First-principles data

When dissolved Cr in Ni2Si in Pnma (rich limits set by the pure elements or spontaneous vacancies, ignoring other compounds) is calculated with optB86b-vdW on r²SCAN geometries (remark: the same calculation in r2SCAN missed its lab check), the Ni-rich equilibrium activation enthalpy of diffusion via V_Ni, with its most stable site as the zero of energy is 3.00 eV and the equilibrium activation energy Q for diffusion via Ni vacancies in the Si-rich limit, measured from its lowest-energy site is 1.69 eV. We ran RPBE on r²SCAN geometries on dissolved Sb in NiAl in Pm-3m (rich limits set by the pure elements or spontaneous vacancies, ignoring other compounds) (remark: the same calculation in r2SCAN missed its lab check; may not be converged with the cell's size; this route is in doubt) and found that its Ni-rich equilibrium activation enthalpy of diffusion via V_Ni, with its most stable site as the zero of energy is 5.84 eV and its equilibrium activation energy Q for diffusion via Ni vacancies in the Al-rich limit, measured from its lowest-energy site is 2.71 eV. We ran PBEsol on r²SCAN geometries on dissolved Ru in Al3Ni2 in P-3m1, trigonal (chemical potentials bounded by the elemental phases or spontaneous vacancy formation, competing compounds not considered) (remark: the same calculation in r2SCAN missed its lab check; this route is in doubt) and found that its Ni-rich equilibrium activation enthalpy of diffusion via V_Ni, with its most stable site as the zero of energy is 4.57 eV, its equilibrium activation energy Q for diffusion via Al vacancies in the Ni-rich limit, measured from its lowest-energy site is 3.49 eV, its equilibrium activation energy Q for diffusion via Ni vacancies in the Al-rich limit, measured from its lowest-energy site is 3.01 eV and its Al-rich equilibrium activation enthalpy of diffusion via V_Al, with its most stable site as the zero of energy is 7.11 eV. We ran RPBE on r²SCAN geometries on dissolved Ta in Ni3Si in Pm-3m (rich limits set by the pure elements or spontaneous vacancies, ignoring other compounds) (remark: the same calculation in r2SCAN missed its lab check; this route is in doubt) and found that its Ni-rich equilibrium activation enthalpy of diffusion via V_Ni, with its most stable site as the zero of energy is 4.01 eV and its equilibrium activation energy Q for diffusion via Ni vacancies in the Si-rich limit, measured from its lowest-energy site is 1.46 eV.